First-principles data

## hydroxylated α-cristobalite SiO2(101) with 4.9 single silanols per nm², reaction O-AlMe(OiPr)* + H → O-Al(OiPr)* + CH4 (ligand's removal by a hydrogen atom; following O-H* + AlMe2(OiPr) → O-AlMe(OiPr)* + CH4; the grafted Al is bonded to one O and one OH of the surface), 1.63 nm² simulation cell
RPBE//r2SCAN+rVV10 results
remark: not checked against measurements
activation barrier (from the adsorbed state): 0.73 eV
transition-state energy (relative to the separated reactants): 0.83 eV
reverse barrier (from the adsorbed products): 1.87 eV
overall barrier (largest rise from any state to a later one, desorption included): 0.83 eV